Calculated properties

beta-silicon nitride, carbon–boron complex (CSi–BSi), charge 0, spin 1/2, about C1 symmetry, nucleus: Si with 4 N at 1.72 to 1.73 Å, 1.72 Å from the atom with the most spin, the higher in isotropic coupling's size of 2 such | HSE06 hybrid DFT (remark: the isotropic part lacks core polarization) | isotropic hyperfine constant a(²⁹Si): 32.3 MHz | anisotropic ²⁹Si hyperfine constant b (A∥ = a + 2b): 0.57 MHz